Computed values

crystal & symmetry & system & functional & remark & result \\
\hline
Zr adsorbed on free-standing single-layer 2H-MoSe₂ & - & - & HSE & the same atoms are lower as another defect; not checked against measurements & ΔHf for q = 0 with hcp Zr as the reservoir 3.69 eV \\
zinc-blende InP & F-43m & P on In's site next to a vacancy of In, charge 0, spin 1/2, about Cs symmetry, nucleus: In with 4 P at 2.51 to 2.73 Å, 6.27 Å from the atom with the most spin, mean of 2 alike & PBEsol on HSE06 geometries & a lower, rearranged state exists & Voronoi spin population of the atom 0.010 electrons \\
a-InGaZnO (In:Ga:Zn = 2:3:1) & - & O atom (bonded to 2 In and 1 Zn; 3.06 Å from the defect) at an O vacancy holding one H (charge +1; as H on metal; the missing O was bonded to 3 In; nearest metals In at 2.0 Å, In at 2.1 Å, In at 2.4 Å, Ga at 3.1 Å and Zn at 3.3 Å) & r²SCAN & such values missed their lab check; a learned potential made the glass & ¹⁷O quadrupolar coupling constant C_Q 5.68 MHz; quadrupolar asymmetry parameter ηQ 0.52 \\
ZrO₂ in the monoclinic P21/c structure, Sr content 3.12% of cation sites, oxygen-vacancy content 1.56% compensating and 3.12% uncompensated, per oxygen site & - & fully relaxed Zr₃₁SrO₆₁ supercell, one special quasi-random structure & r²SCAN & not checked against measurements & shortest pseudocubic lattice parameter 5.153 angstrom; bpc (apc ≤ bpc ≤ cpc) 5.237 angstrom; longest pseudocubic axis 5.319 angstrom \\
adsorbate-free Al(111) & - & C atom (in C2H6Ga; bonded to 3 H and Ga; one of 2 alike) of the adsorbed product of the step GaMe3 → GaMe2* + Me*, surface concentration Γ = 0.91 nm⁻² & PBEsol ΔSCF on r²SCAN+rVV10 geometries & not checked against measurements; the product may have lower forms & work-function-corrected C 1s BE shift (adsorbate-free surface Φ added) relative to C coordinated to 3 H and one Ga in trimethylgallium (TMG) vapor -2.02 eV \\
surface reaction Al(N(CH₃)₂)(C5H4C2H5)(ad) → Al(N(CH₃)₂)(ad) + C5H4C2H5(ad) on Al/Co-terminated CoAl (110) & - & - & harmonic transition-state theory on rev-vdW-DF2 & this method missed its lab check on barriers; an adsorbate's ring lies on the surface, and has nearly left its metal; the program warned about an electronic state & decadic logarithm of the forward rate coefficient in s⁻¹ at 200 °C 9.4; decadic logarithm of the forward rate coefficient in s⁻¹ at 300 °C 10.2; decadic logarithm of the forward rate coefficient in s⁻¹ at 400 °C 10.8 \\
amorphous In-Ga oxide (In:Ga = 1:1) & - & O atom (bonded to 1 In and 2 Ga; 3.55 Å from the defect) at an O vacancy (charge +2; the missing O was bonded to 3 In and 1 Ga; nearest metals In at 2.4 Å, In at 2.5 Å, Ga at 2.7 Å, In at 2.7 Å and Ga at 3.2 Å) & r²SCAN & such values missed their lab check; a learned potential made the glass; the structure isn't a minimum in HSE06 & ¹⁷O quadrupolar coupling constant C_Q 5.07 MHz; quadrupolar asymmetry parameter ηQ 0.13 \\
cleavage of the Si-H bond in SiH(OH)₂-H by aqueous F⁻ & - & 3 extra explicit H2O, [etchant] = 1 M, associative pathway & PBE0-D3(BJ)/SMD//B3LYP-D4 & this method missed its lab check; in ωB97M-V/SMD it lies below a neighboring minimum, so is no barrier from that side & ΔG(TS3, H transfer) vs. separated reactants at 25 °C 38.7 kJ mol⁻¹ \\
interstitial H in amorphous In-Sn-Zn oxide (In:Sn:Zn = 3:1:2) & - & mean over sites & HSE & a learned potential made the glass; not checked against measurements & minimum one-hop energy barrier, proton to another O atom, q = +1 0.61 eV \\
the reaction CpH* → (Cp)* + H* on Ni-terminated δ-Ni2Si(100) (axes b < a < c) precovered with 15.3 Si per nm² & - & 1.05 nm² cell & harmonic transition-state theory on rev-vdW-DF2 & this method missed its lab check on clean surfaces' barriers & decadic logarithm of the forward rate coefficient in s⁻¹ at 200 °C 2.4; decadic logarithm of the forward rate coefficient in s⁻¹ at 300 °C 4.5; decadic logarithm of the forward rate coefficient in s⁻¹ at 400 °C 6.0; log10 of the fraction of gas-phase collisions with the surface that lead to reaction at 300 °C -2.6 \\
monoclinic (P21/c) HfO2 with Mg on 6.25% of the cation sites and Mo on 6.25% of the cation sites & - & stress-free, one quasi-random Hf28Mg2Mo2O64 cell & r²SCAN & not checked against measurements & shortest pseudocubic lattice parameter 5.097 angstrom; bpc (apc ≤ bpc ≤ cpc) 5.158 angstrom; longest pseudocubic axis 5.284 angstrom \\
IrO₂ adsorbed on the Ir (100) facet & - & - & detailed balance with unit sticking on r²SCAN+rVV10//rev-vdW-DF2 & the same calculation in rev-vdW-DF2 missed its lab check on binding energies & base-10 logarithm of the desorption rate constant in s⁻¹ at 200 °C -39.4; base-10 logarithm of the desorption rate constant in s⁻¹ at 300 °C -29.4; base-10 logarithm of the desorption rate constant in s⁻¹ at 400 °C -22.4 \\
chlorine incorporated in place of oxygen in an amorphous Ga-Zn-O network (Ga-to-Zn ratio of 1 to 1) & - & mean of the values at the individual sites & r²SCAN & a learned potential made the glass; not checked against measurements; a lower hop is often missed; one hop doesn't show how mobile it is & minimum Ea for a single Cl hop (q = +1) 1.55 eV \\
solid Ti(C9H16NO2)2(NEt2)2 (C9H16NO2 has SMILES COCCCN=C(C)C=C(C)[O-]) & - & molecular solid, C2/c, 2 f.u. per primitive cell, assumed isostructural with the zirconium analogue & r²SCAN+rVV10//rev-vdW-DF2 & the same calculation in rev-vdW-DF2 missed its lab check on differences between like compounds & electronic sublimation energy (no vibrational corrections) 168.8 kJ mol⁻¹; ΔH_subl at 298 K (est., static energy less 2RT) 163.8 kJ mol⁻¹ \\
m-ZrO₂ & - & Zr-site Au, spin state with total moment 1 μB for defect charge -4 and 0 μB for defect charge -5 & DD-r²SCAN & it has rearranged away from the named sites; one charge is never the lowest (negative U); an unsure charge correction; such values missed their lab check & ΔE_rel at q = -4, initial geometry q = -5 1.18 eV; Huang–Rhys factor in charge state -4, starting from the geometry of charge state -5 53; effective phonon energy at charge -4, -4/-5 configuration coordinate 18 meV; ΔE_rel at q = -5, initial geometry q = -4 1.47 eV; Huang–Rhys factor in charge state -5, starting from the geometry of charge state -4 57; effective phonon energy at charge -5, -4/-5 configuration coordinate 22 meV \\
Si vacancy with added 3 H near the interface of nitrided SiO2 on 4H-SiC(11-20) & - & interface 1, 2.2 Å inside the 4H-SiC & HSE & one site in one model & net spin moment, q = 0 1 μB; largest atomic Hirshfeld spin population, on C, charge state 0 0.58 μB \\
4H-SiC & P6₃mc, No. 186 & complex of Si-site vanadium and a F interstitial defect, 4H polytype, charge -2, spin 1, on the hexagonal site of Si, about Cs symmetry, nucleus: F with 2 Si at 1.86 Å and 1 V at 1.92 Å, part of the defect, 1.92 Å from the atom with the most spin & PBEsol on HSE06 geometries & - & Voronoi spin population of the atom 0.040 electrons \\
fluorine at the coincidence-lattice interface of copper (111) with the aluminum-terminated (0001) face of α-phase Al₂O₃ & - & solute coverage 1 atom per 0.72 nm², 13:4 coincidence cell, 13.9° rotation, Al₂O₃ strained -4.2% and -4.2% & RPBE & the same calculation in r2SCAN missed its lab check; an idealized interface, with no sites tried inside the Al2O3; the cell's two interfaces act on each other across the thin layer; the fracture surfaces are metastable & Rice-Wang change in work of separation per solute atom, solute on the Cu fracture surface (negative if embrittling) -0.43 eV \\
amorphous In-Ga-Zn oxide (In:Ga:Zn = 4:2:3) & - & O atom (neighbours Ga at 1.86 Å (which has 4 O), In at 2.18 Å (6 O), In at 2.18 Å (6 O)), defect-free, quenched sample 5, 1 eV broadening, energy scale calibrated to ZnO's measured peak & r²SCAN with half a core hole & such values missed their lab check; a learned potential made the glass & photon energy at which the O K-edge absorption cross section first reaches 0.25 Mb 531.90 eV; intensity-weighted mean energy of the O K-edge absorption (528–548 eV) 538.45 eV; position of the 1st of 3 absorption peaks at the O K edge 533.8 eV; position of the 2nd of 3 oxygen K-edge absorption peaks 536.6 eV; oxygen K-edge NEXAFS peak position (3rd peak out of 3) 538.6 eV \\
clean rutile TiO₂(110) & - & ordered monolayer of the amine C6H7N (R-NH2 → RNH2*, R = phenyl), molecules packed at 5.23 per nm², 2 to a cell & optB88-vdW on rev-vdW-DF2 geometries & this kind of calculation missed its lab check; sensitive to the slab's thickness; such changes were mostly too negative; not every molecule is bonded to the surface & WF shift vs. uncoated substrate (flat-band vacuum-level step) -0.64 eV \\
Al₃GaP₄ & P4̄3m, No. 215 & Ga-site W, ordered alloy & r²SCAN with HSE06 band edges & spin-orbit coupling matters here, and is left out; less sure for a partly filled d or f shell; a charge may not be stable & E(2+/+) - E_VBM 0.09 eV; E_CBM - E(2+/+) 2.21 eV \\
α-Al₂O₃ & - & Al-site P, in the q = +2 charge state & r²SCAN + T-matrix & not checked against measurements; the defect's scattering is probably a little low; a charged defect's resonance can depend on the cell's size & lowest-lying phonon scattering resonance frequency, phase-shift derived, sharp or broad 11 THz \\
CH₃OH* → CH₃* + OH* on Mo(110) precovered with 6.2 I atoms/nm² & - & simulation cell of 1.12 nm² in the surface plane & harmonic transition-state theory on r²SCAN+rVV10//rev-vdW-DF2 & the same calculation in rev-vdW-DF2 missed its lab check on clean surfaces' barriers; only an estimate, as no saddle converged & decadic logarithm of the forward rate coefficient in s⁻¹ at 200 °C 3.7; decadic logarithm of the forward rate coefficient in s⁻¹ at 300 °C 5.5; decadic logarithm of the forward rate coefficient in s⁻¹ at 400 °C 6.8; log10 of the reverse rate coefficient in s⁻¹ per surface site at 300 °C, for unit coverages of the reacting species -6.8; base-10 logarithm of the reaction probability per incident gas molecule at 300 °C, if not blocked by the layer -6.4 \\
AlV₂C & P6₃/mmc, No. 194 & O bound to the C vacancy, C vacancy creation plus O insertion beside 6 V, chemical potentials set by O₂ gas and pure carbon & PBEsol on rescaled r²SCAN geometries & not checked against measurements & heat of solution without zero-point correction -2.03 eV; energy of solution corrected for zero-point vibrations using r2SCAN frequencies -1.99 eV \\
amorphous InGaZnO4 (cooled at 270 K/ps) & - & O atom (bonded to 1 In, 1 Ga and 1 Zn; 2.03 Å from the defect) at interstitial H (charge +1; as a hydroxyl; nearest metals Zn at 2.3 Å, Zn at 2.6 Å, In at 2.7 Å, Ga at 2.7 Å and Zn at 2.7 Å) & r²SCAN & such values missed their lab check; a learned potential made the glass & ¹⁷O quadrupolar coupling constant C_Q 5.55 MHz; quadrupolar asymmetry parameter ηQ 0.24 \\
gaseous WF4(NH2) & - & name: amidotetrafluorotungsten & binary-encounter-Bethe (BEB) theory on G0W0 levels//ωB97X-D3(BJ) & not checked against measurements & total electron-impact ionization cross section at the peak 11.7 Å²; peak position of the electron-impact ionization cross section 104 eV \\
α-cristobalite SiO₂(101) slab carrying 4.9 OCH₃ per nm² of surface & - & O atom (in OH; bonded to H, and to C of the surface; accepting an H bond from O, donating an H bond to O) of reacted H2O (split into CH4O (with CH3 from the slab, with no bond to the surface) and H (on O)), surface concentration Γ = 0.61 nm⁻² & HSE06 ΔSCF on r²SCAN+rVV10 geometries & not checked against measurements; other products may be lower & O 1s core-level shift with respect to O bound to 2 H atoms in gaseous H₂O -2.22 eV \\
amorphous Si₃N₄ slab with 4.3 F/nm² and 4.3 NH/nm² on its surface & - & C atom (bonded to H, N and C; one of 2 alike) of intact adsorbed pyridine, surface concentration Γ = 0.86 nm⁻² & HSE06 ΔSCF on r²SCAN+rVV10 geometries & its lab check passed, but had no case like this; one small patch, and a learned potential made the glass; the surface is metastable, as it has a lower form; less sure, as electrons probably drifted into a level that the hole pulls down & BE(C 1s) relative to E_vac of the surface prior to adsorption (single-line experimental calibration) 291.93 eV \\
Mo interstitial in a-TeO₂ & - & q = +4, ensemble mean over amorphous models, lowest-energy site in each & r²SCAN & a learned potential made the glass & QTAIM charge of Mo 2.79 e; total magnetization 0.0 μB \\
Si(001) with an overlayer of SiO₂ (model 3) & - & O atom (bonded to 2 Si at 1.61 to 1.65 Å with an angle of 162°; 4.6 Å from the defect's centre; 0.6 Å into the amorphous SiO2 from the interface) at a Si vacancy with added H (charge +1; 3.1 Å into the Si from the interface) in a stack & HSE06 ΔSCF & atoms' shifts narrowly missed their lab check; one small model of the interface; atoms move off their sites & oxygen 1s binding energy minus its average over the interior of the amorphous SiO₂ lacking the defect 0.20 eV \\
GaAlAs2 (P-4m2) with Mg on 3.12% of the Ga sites (3.4×10²⁰ cm⁻³) & - & ordered alloy, periodic array of neutral dopants, at the undoped r2SCAN lattice, no spin-orbit coupling & LAK on r²SCAN geometries & not checked against measurements & root-mean-square matrix element for hole scattering by dopants, multiplied by the cell volume, at wavevector transfer 0.48 Å⁻¹ and 0.17 eV from the band edge 36 eV Å³ \\
gas-phase dissociation Sn(Me-amd)2⁻ (rearranged) → Sn(Me-amd) + Me-amd⁻ & - & Me-amd: N,N'-dimethylacetamidinato & ωB97M-V//ωB97X-D3(BJ) & not checked against measurements; the ion is at best metastable; a dipole-bound anion wouldn't show in this basis & reaction energy for dissociation at 0 K 1.39 eV \\